First-principles data

When Mg8Cu2AlZn (P422) is calculated with optB86b-vdW, the electronic density of states near the Fermi level (within about 0.4 eV) is 0.367 states/eV per atom.

We ran HISS on Ca2Zn5O7 (R3m) and found that its theoretical band gap Eg is 3.23 eV.

When Ag3AsS4 (I-42m) is calculated with TM, the effective mass of electrons is 0.13 m0.

We ran PET-OMat-S+D3(BJ) (machine-learned potential) on stibnite Sb2S3 (Pnma) and found that its ΔHf is -0.39 eV atom⁻¹. Experimentally, it has a formation enthalpy of -36 kcal/mol (298 K).

When Sc3YO6 (R-3) is calculated with hybrid DFT (HSE06), the theoretical minimum direct band gap is 5.907 eV.

When NbRuSi (I4mm) is calculated with DFT-PBEsol, the atomic volume is 14.2 Å³ per atom.

When Hf3Se2 (I4/mmm) is calculated with DFT (LDA), the ΔHf is -1.01 eV atom⁻¹.

We ran DFT (LDA) on Pb2MnI6 (P-31m) (remark: without LO-TO splitting) and found that its highest phonon wavenumber at q = 0 (without LO–TO splitting) is 146 cm⁻¹.

When HfS (I41md) (fixed TiS cell) is calculated with CHGNet 0.3.0 (machine-learned potential), the wavenumber of the lowest-lying optical phonon at the Brillouin zone centre (negative if imaginary) is 118.5 cm⁻¹.

When TiTaNbAl5 (P4/mmm) is calculated with PBEsol+DMFT, the maximum PM-phase persistent d-shell moment is 0.104 Bohr magnetons, the instantaneous d-shell moment (maximum over sites) is 1.685 Bohr magnetons and the effective mass enhancement is 1.071.

We ran WC on SrYSi4 (I-4m2) and found that its atomic volume is 20.6 Å³ per atom.

When Bi2Te2O7 (C2/m) (-2% [100] uniaxial strain) is calculated with PET-MAD-S 1.6+D3(BJ) (machine-learned potential), the atomic volume is 16.1 Å³ per atom.

When AgMgVSO3 (P1) is calculated with MACE-MPA-0 (machine-learned potential), the wavenumber of the lowest-lying optical phonon at the Brillouin zone centre (negative if imaginary) is 37.77 cm⁻¹.

We ran DFT-PBEsol on ordered Ga0.4Al0.6P0.8As0.2 (Imm2) ((010) biaxial strain, ε = +1.2%) and found that its static dielectric constant ε0 is 11.7.

When ordered Zn0.5Cd0.5Br2 (P2221) is calculated with optB88-vdW, the ΔHf is -1.15 eV atom⁻¹.

When Cu3Y3SeS5 (P31m) is calculated with PET-OMat-S (machine-learned potential) (remark: without LO-TO splitting), the highest phonon wavenumber at q = 0 (without LO–TO splitting) is 324 cm⁻¹.

When CdMn2SnO6 (R3) is calculated with mBEEF, the maximum local spin moment is 4.380 Bohr magnetons.

We ran GW (G0W0@PBEsol) on ordered Si0.5Ge0.5 (P3m1) and found that its theoretical band gap Eg is 0.93 eV. Experimentally, Si0.5Ge0.5 (alloy, amorphous) has an optical gap of 1.45 eV (film, hydrogenated a-Si,Ge:H, about 50 at.% Ge, glow discharge, Tauc plot).

When Ba4CoCuAg2N2 (I4/mmm) is calculated with DFT-PBEsol, the electronic density of states near the Fermi level (within about 0.2 eV) is 0.480 states/eV per atom, the GH is 29.36 GPa, the Hill Young's modulus EH is 75.29 GPa, the stiffness matrix element C11 is 78.22 GPa, the stiffness matrix element C12 is 44.53 GPa and the stiffness matrix element C13 is 24.73 GPa.

We ran MEAM (force field) on TiNi5 (Cmmm) (-2% uniaxial strain along [001]) and found that its wavenumber of the lowest-lying optical phonon at the Brillouin zone centre (negative if imaginary) is 133.6 cm⁻¹.

When TiTaN2 (P-3m1) (on the lattice of HfTaN2) is calculated with DFT-PBEsol, the mean distance to the closest neighbouring atom is 2.241 Å and the average distance from the Ti site to its 6 nearest neighbors is 2.232 Å.

When GaAl2N3 (Imm2) (at 5 GPa) is calculated with DFT-PBEsol, the atomic volume is 10.5 Å³ per atom.

We ran PET-OMAD-S (machine-learned potential) on Lu3ScZn2In2 (I4mm) and found that its bulk modulus K is 70 GPa.

When Ac2SeSBr2 (P-4m2) is calculated with hybrid DFT (HSE06), the theoretical minimum direct band gap is 4.149 eV.

We ran WC on Tl2PtBr4Cl2 (I4/mmm) and found that its atomic volume is 26.8 Å³ per atom.

We ran DFT (r2SCAN) on In2Al4P3As3 (P3m1) ((0001) biaxial strain, ε = +2%) and found that its theoretical minimum direct band gap is 1.385 eV.

When PbSiO3 (Pm-3m) ((001) biaxial strain, ε = -3%) is calculated with rMS-RPBEl, the E_strain is 15.75 meV atom⁻¹ and the direction-averaged in-plane stress σip (positive for tension) is -8.515 GPa.

When SnSi7 (Pm) is calculated with DFT-PBEsol, the calculated density is 3.041 g/cc, the mean distance to the closest neighbouring atom is 2.373 Å, the length of lattice vector a is 6.478 Å, the lattice constant b is 3.910 Å, the cell length c is 6.798 Å and the lattice angle β of the conventional cell is 90.01 degrees.

We ran DFT (r2SCAN) on HgHfF6 (R-3) (remark: doubtful: it relaxed to a cell whose proportions differ from the given one's by over 8%) and found that its effective mass of electrons is 0.75 m0.

We ran DFT (LDA) on ZrGaInAl (Pmmm) and found that its atomic volume is 18.1 Å³ per atom.

We ran DFT-PBEsol on D03 Cu3Al and found that its bulk modulus K is 154 GPa.

We ran hybrid DFT (HSE06) on AlGa3PAs2Sb (P1) and found that its ΔHf is -0.43 eV atom⁻¹.